r2SCAN+rVV10 run on unsupported (001) nanosheet comprising 6 cationic layers of orthorhombic Pca21-ZrO₂, [001] polar axis, 1×2 in-plane cell, 1 OH⁻ per 53 Å² cell bound to the positive side, each balanced by one H⁺ bound to the negative side (remark: not checked against measurements) finished: mean bond length of O bound to 2 cations (at the polarization's positive face) = 1.98 Å, mean Bader charge of O bound to 2 cations (at the polarization's positive face) = -1.23 e, mean bond length of O bound to 3 cations (at the polarization's positive face) = 2.11 Å, mean Bader charge of O bound to 3 cations (at the polarization's positive face) = -1.34 e, mean bond length of O bound to 4 cations (at the polarization's positive face) = 2.26 Å, mean Bader charge of O bound to 4 cations (at the polarization's positive face) = -1.38 e
r2SCAN+rVV10 run on a free-standing (101) film of 8 cation layers cut from polar orthorhombic (Pca21) HfO2, polar axis c, at +1.5% biaxial strain, with 1 × (OH⁻ added on the positive face and H⁺ added on the negative face) per 37 Å² cell (remark: not checked against measurements) finished: mean bond length of O bound to 2 cations (at the polarization's negative face) = 1.98 Å, mean Bader charge of O bound to 2 cations (at the polarization's negative face) = -1.25 e, mean bond length of O bound to 3 cations (at the polarization's negative face) = 2.15 Å, mean Bader charge of O bound to 3 cations (at the polarization's negative face) = -1.32 e, mean bond length of OH bound to 2 cations (at the polarization's negative face) = 2.23 Å, mean Bader charge of OH bound to 2 cations (at the polarization's negative face) = -0.71 e
r2SCAN+rVV10 run on slab model of the monoclinic Hf₀.₅Zr₀.₅O₂ (011) surface (P21/c, free-standing, 8 cation layers), alternating Hf/Zr planes, under +1.5% in-plane biaxial strain, no adsorbates (remark: not checked against measurements) finished: mean bond length of O bound to 2 cations (at the face with the lower vacuum level) = 1.98 Å, mean Bader charge of O bound to 2 cations (at the face with the lower vacuum level) = -1.21 e, mean bond length of O bound to 3 cations (at the face with the lower vacuum level) = 2.13 Å, mean Bader charge of O bound to 3 cations (at the face with the lower vacuum level) = -1.33 e